First-principles data

Crystal & Space group & System & observed & Theory & Calculated lowest direct band-gap energy E$_{dir}$ [eV] \\
\hline
cubic Li$_4$NaRb$_3$S$_4$ & No. 215 & - & - & WC & 2.180 \\
cubic CdKF$_3$ & - & under 3 GPa & - & LDA & 5.225 \\
MgCdZn2O4 & P3m1 & +2.25% biaxial strain in the (11-20) plane & - & PBE & 0.447 \\
monoclinic AlIn$_5$P$_6$ & No. 8 & [001] axis strained by -3%, remaining dimensions unchanged & - & HSE06@PBE & 1.754 \\
monoclinic Li$_5$SbO$_5$ & No. 12 & under uniaxial strain of -1.5% in the [001] direction & - & HSE06@PBE & 5.173 \\
hexagonal AlBNP & No. 187 & -2.4% equibiaxial strain in (0001), other strain components zero & - & revPBE+D3 & 0.893 \\
wurtzite BeTe & - & - & BeTe (F-43m): smallest direct gap = 4.1 eV (298 K) & GLLB-SC & 3.981 \\
orthorhombic TaScO$_4$ & No. 36 & under 10 GPa & - & r²SCAN & 4.421 \\